formula, symmetry, method, electron effective mass [m_e]
BaMgTe2O7, Ama2, LAK, 0.99